Simulation summary

r2SCAN meta-GGA predicts that trigonal BiZrSbO6 (No. 163) has a bulk modulus B of 142 GPa.

r2SCAN meta-GGA predicts that TaMn4Zn (F-43m) has an ε_2^inter(3 eV) of 18 and an ε_2^inter(5 eV) of 9.8.

r2SCAN meta-GGA predicts that rhombohedral Rh3InSnS2 (No. 166) has a shear modulus of elasticity of 59.9 GPa, an E-modulus of 154 GPa, a Poisson's ratio (μ) of 0.28, a ρ_calc of 8.09 g cm⁻³, a bulk modulus B of 118 GPa and a universal anisotropy factor A_U of 0.09.

r2SCAN+rVV10 gives monoclinic Er2OBr3 (No. 12) an O-site V_zz of -1.48 ×10²¹ V/m², an electric field gradient asymmetry η at the oxygen nucleus of 0.53, a magnitude of the O quadrupole coupling constant of 0.916 MHz and a maximum oxygen nuclear quadrupole resonance (NQR) frequency of 0.262 MHz.

r2SCAN+rVV10 predicts that monoclinic C12H12CoO6 (No. 14) has an occupation n_3d per Co atom of 7.2, a barycentre of the filled part of the Co 3d band referenced to the valence band edge E_v of -1.90 eV, an occupation n_1s per H atom of 0.6, a barycentre of the filled part of the H 1s band referenced to the valence band edge E_v of -7.29 eV, an occupation n_2p per C atom of 2.6 and a barycentre of the filled part of the C 2p band referenced to the valence band edge E_v of -5.97 eV.

r2SCAN+U predicts that tetragonal CuMg6CoO8 (No. 123) has a site-projected magnetic moment of Cu of 0.65 μB.

r2SCAN meta-GGA gives tetragonal Ba2Cu3AlGe4 (No. 115) a mean atomic volume of 20.4 Å^3/atom.

HSE06 hybrid DFT gives monoclinic Y4SiTe2Se (No. 10) a calculated band-gap energy (incl. SOC) of 0.00 eV.

r2SCAN meta-GGA gives the 193Ir Mössbauer spectrum of Y3RuIr2 (P-3m1) an Ir isomer shift relative to Ir metal of 1.32 mm/s.

r2SCAN meta-GGA predicts that hexagonal YIr3Si2 (No. 191) has a calculated band-gap energy (incl. SOC) of 0.00 eV.

r2SCAN meta-GGA predicts that tetragonal VNi14Sn (No. 123) has a magnetic moment of 0.39 μ_B/atom.

r2SCAN meta-GGA gives tetragonal Mg8Pt (No. 139) a color coordinate L* of 92, a redness (a*) of -1, a b* of 0.00 and a chroma (C*_ab) of 1.

r2SCAN meta-GGA gives Rb4PdO4 (C2/m) a Pd 4d contribution to N(E_F) in states per eV per Pd atom of 0.68 and an O 2p contribution to N(E_F) in states per eV per O atom of 0.41.

r2SCAN+U gives rhombohedral Rb4BaPu3O12 (No. 148) an occupation n_5f per Pu atom of 4.8, a barycentre of the filled part of the Pu 5f band referenced to the valence band edge E_v of -2.16 eV, an occupation n_2p per O atom of 4.6 and a barycentre of the filled part of the O 2p band referenced to the valence band edge E_v of -2.63 eV.

r2SCAN meta-GGA gives monoclinic Ni3Pt2Cu2 (No. 12) a site-projected magnetic moment of Pt of 0.25 μB.

r2SCAN+U gives orthorhombic MnRh2IrO8 (No. 65) a color coordinate L* of 60, a redness (a*) of 3, a b* of -3 and a chroma (C*_ab) of 5.

r2SCAN+rVV10 gives monoclinic C12H12Br2CdN2 (No. 15) an energy separation between the two highest valence bands of 0.00 eV.

r2SCAN shifted to the HSE06 gap predicts that α-PrB3O6 has a zero-frequency electronic refractive index of 1.73, an electronic dielectric constant of 3.01, a refractive index at 589 nm of 1.75, a birefringence Δn at long wavelengths of 0.074, a birefringence Δn at 589 nm of 0.077 and a V_d of 69.

r2SCAN meta-GGA predicts that tetragonal BaPr2ZnO5 (No. 140) has an elastic constant C11 of 206 GPa, an elastic constant C12 of 92.0 GPa, an elastic constant C13 of 76.0 GPa, an elastic constant C33 of 227 GPa, an elastic constant C44 of 66.4 GPa and an elastic constant C66 of 70.1 GPa.

r2SCAN meta-GGA predicts that tetragonal RaGd2PdO5 (No. 127) has an E_above_hull of 0.0 meV per atom, a cohesive energy E_c of 5.95 eV per atom, a ρ_calc of 9.21 g cm⁻³ and an E_form (SOC) of -2.855 eV per atom.

r2SCAN meta-GGA gives monoclinic Hf2Co (No. 12) a Co-site V_zz of -4.70 ×10²¹ V/m², an electric field gradient asymmetry η at the cobalt nucleus of 0.40, a magnitude of the Co quadrupole coupling constant of 47.8 MHz and a maximum cobalt nuclear quadrupole resonance (NQR) frequency of 10.1 MHz.

r2SCAN meta-GGA gives tetragonal CaPt2GaSi (No. 129) a calculated band gap of 0.00 eV.

r2SCAN+U+rVV10 shifted to the HSE06 gap predicts that monoclinic TlMgMnCl5 (No. 15) has a refractive index n at 33° from [100] (λ = 589 nm) of 1.81, a n_b(589 nm) of 1.85 and a refractive index (589 nm, 53° from c) of 1.86.

r2SCAN meta-GGA predicts that monoclinic BaSr2(BO3)2 (No. 12) has an elastic constant C44 of 18.6 GPa, an elastic constant C55 of 48.9 GPa, an elastic constant C66 of 24.3 GPa, an elastic constant C15 of 38.2 GPa, an elastic constant C25 of 6.0 GPa and an elastic constant C35 of 6.1 GPa.